Calculated properties

We ran DFT (r2SCAN) on GaGeMn₂Rh₄ (No. 166) and found that its C11 is 342 GPa, its C12 is 142 GPa, its C13 is 131 GPa, its C33 is 356 GPa, its C44 is 90.5 GPa and its C14 is -13.1 GPa.
When ferroelectric barium aluminum oxide is calculated with DFT (r2SCAN), the ⟨V_Bader⟩(Ba) is 25.3 Å³, the ⟨V_Bader⟩(Al) is 3.5 Å³ and the ⟨V_Bader⟩(O) is 17.8 Å³.
We ran DFT (r2SCAN) on Sn₃Y₄ (No. 220) and found that its CIE 1976 lightness is 73, its redness (a*) is 1, its CIELAB b* is 7 and its C* (CIELAB color) is 7.
When BiCl₈Ge₂K (No. 2) is calculated with r2SCAN+rVV10, the zz component of the K electric-field-gradient tensor in its principal axis system is -1.68 ×10²¹ V/m², the EFG asymmetry parameter η at the K site is 0.24, the unsigned quadrupole coupling constant (QCC) of K is 2.45 MHz, the highest ν_NQR(K) is 1.23 MHz, the zz component of the Bi electric-field-gradient tensor in its principal axis system is -15.5 ×10²¹ V/m² and the EFG asymmetry parameter η at the Bi site is 0.75.
We ran DFT (r2SCAN) on Fe₄P₁₂Zr (No. 204) and found that its C11 is 366 GPa, its C12 is 73.7 GPa and its C44 is 127 GPa.
When AlCrMn₂ (No. 123) is calculated with DFT (r2SCAN), the cell volume per atom is 14.3 Å^3/atom.
We ran DFT (r2SCAN) on TiCrAg (P4/nmm) and found that its imaginary dielectric function ε2 (interband only) at 0.5 eV is 77, its imaginary dielectric function ε2 (interband only) at 0.75 eV is 53, its imaginary dielectric function ε2 (interband only) at 1 eV is 44, its imaginary dielectric function ε2 (interband only) at 1.25 eV is 41, its imaginary dielectric function ε2 (interband only) at 1.5 eV is 30 and its imaginary dielectric function ε2 (interband only) at 2 eV is 25.
When silver hexafluorotantalate (AgTaF₆) (No. 148) is calculated with DFT (r2SCAN), the mh (∥ ab) is 7.8 mₑ and the hole eff. mass (c direction) is 5.7 mₑ.
We ran r2SCAN+U on BMg₂O₅V (No. 55) and found that its first-neighbor distance r(B–O) is 1.38 Å, its first-neighbor distance r(V–O) is 1.96 Å and its first-neighbor distance r(Mg–O) is 1.97 Å.
When Sr2Sn3 (P4/mbm) is calculated with DFT (r2SCAN), the average net Bader charge per Sr atom is 1.35 e and the average net Bader charge per Sn atom is -0.90 e.
When Rb3Mn4F12 (Im-3m) is calculated with r2SCAN+U, the average net Bader charge per Rb atom is 0.90 e, the average net Bader charge per Mn atom is 1.77 e and the average net Bader charge per F atom is -0.81 e.
When C₈H₇ClFNO (No. 9) is calculated with r2SCAN+rVV10, the electron band mass is 4.70 mₑ.
When AgCeCl₆K (No. 163) is calculated with r2SCAN+rVV10, the average net Bader charge per K atom is 0.87 e, the average net Bader charge per Ag atom is 0.66 e, the average net Bader charge per Ce atom is 2.22 e and the average net Bader charge per Cl atom is -0.63 e.
When InV6Se8 (P-1) is calculated with hybrid DFT (HSE06), the computed band-gap energy is 0.86 eV.
We ran DFT (r2SCAN) on Ca₃Cu₈ (No. 229) and found that its formation energy from the elements is -0.09 eV atom⁻¹.
We ran DFT (r2SCAN) on LaPdPt (Imma) and found that its Fermi-level density of states is 0.41 per eV per atom.